Formula	Space group	Case	Functional	Result
Mg<sub>23</sub>Sr<sub>6</sub>	Fm-3m	-	r²SCAN	rms displacement along one axis at 298 K (Sr) 0.125 Å; rms displacement along one axis at 298 K (Mg) 0.125 Å
NbOCl3	P-421m	at 300 K	r2SCAN+rVV10	frequency below which heat is carried in 100 nm grains (50%) 200 cm-1; frequency below which heat is carried in 100 nm grains (90%) 820 cm-1